r²SCAN gives P4 Sc8 Se3 (C2/m) a calculated E_gap of 0.00 eV. r²SCAN predicts that In1 Nb1 S2 (P-6m2) has a volumetric mass density of 5.60 g/cm^3. r²SCAN predicts that In1 Ru6 Zr5 (Immm) has an In 5p orbital occupancy per atom of 2.2 and a mean energy of the filled indium 5p states measured from the Fermi level of -3.27 eV. r²SCAN+rVV10 gives Bi1 Cs1 Se4 Sn1 (P21/m) a principal EFG component Vzz at the Cs site of 4.17 ×10²¹ V/m², a quadrupole asymmetry parameter for cesium of 0.17, a Cs quadrupolar coupling constant CQ (absolute value) of 0.345 MHz, a position of the highest-frequency peak in the cesium NQR spectrum of 0.074 MHz, a principal EFG component Vzz at the Bi site of 15.7 ×10²¹ V/m² and a quadrupole asymmetry parameter for bismuth of 0.87. r²SCAN with spin–orbit coupling gives UO2(NO3)2·6H2O (Cmc21) a magnitude of the valence-band spin splitting of 18 meV, a spin-splitting coefficient αVB of 0.08 eV Å and a conduction-band spin splitting Δc of 0.00 meV. r²SCAN+rVV10 predicts that Ca1 Cl6 Sn2 (P21/c) has a convex hull distance ΔE_hull of 22 meV/atom, a cohesive energy of 3.62 eV/atom, a volumetric mass density of 3.36 g/cm^3 and an energy of formation including the spin-orbit interaction of -1.720 eV/atom. r²SCAN predicts that Mg3 Pt12 Si1 (P4/mmm) has an ε′(633 nm) of 0.29 and an imaginary part of the dielectric function at 633 nm of 36. r²SCAN gives Al4 Ba1 Ni1 (Cmcm) (remark: metallic, and in good metals electrons carry most of the heat) a B/G of 1.24, a longitudinal sound velocity vL of 5.45 km s⁻¹, a transverse sound velocity of 3.40 km s⁻¹, an average sound velocity of 3.75 km s⁻¹, a Debye temperature of 410 K and a κL,min of 0.92 W/(m·K).